Computed values

| Crystal | Space group | System | Functional | Calculated band gap [eV] | experiment |
|---|---|---|---|---|---|
| ordered YSe₀.₂₅S₀.₇₅ | Cmmm, No. 65 | - | DFT-PBEsol | 0.00 | - |
| Ta2O5 | C2/m | -2.25% biaxial strain in the (010) plane, other dimensions held | DFT-HSE06 | 4.78 | unstrained Ta2O5 (phase not stated): band gap 4.0 eV |
| HfScIr₂ | Pm3̄m, No. 221 | - | DFT-r2SCAN | 0.00 | - |
| TaWMoN₃ | R3, No. 146 | - | OFR2 | 0.00 | - |
| Ni₃Pd₂Cu | P3̄m1, No. 164 | at 3 GPa | WC | 0.00 | - |
| C₂₆H₈F₄N₄S₂ | P2₁/c, No. 14 | at 1.5 GPa | TASK | 0.42 | - |
| ZnAl₂GeN₄ | I4̄2m, No. 121 | - | DD-r2SCANH | 4.80 | - |
| ordered In₀.₄Al₀.₆P | R3m, No. 160 | - | DFT-HSE06 | 2.00 | - |